[DFT-PBE] AlNbO4 in Cmmm, +2% uniaxial strain along [001]: lowest Γ-point phonon frequency excluding acoustic modes (imaginary reported as negative) = -126.6 cm⁻¹